Computed values

When ordered Ta$_{0.5}$Nb$_{0.5}$W (P2/m, No. 10) is calculated with HSE06, the atomic volume is 16.7 Å^3/atom.

We ran SevenNet-l3i5+D3(BJ) (machine-learned potential) on Sb$_{2}$SnSe$_{5}$ (P1, No. 1) and found that its K$_{0}$ is 13 GPa.

When HgAgNaGeSSe$_{3}$ (P1, No. 1) (biaxially strained by +2% in the (010) plane) is calculated with HSE06, the lowest zone-centre optic mode frequency (negative when imaginary) is 27.65 cm-1.

We ran PBEsol+D3 on BiKRbCs (F$\bar{4}$3m, No. 216) and found that its calculated energy gap is 0.54 eV.